Simulation summary

MGGAC gives KRbSeTe in P3m1, #156 a theoretical band gap of 1.30 eV.
DFT-HSE06 predicts that Al3CoGeSc3Si in P-6, #174 has a theoretical band gap of 0.00 eV.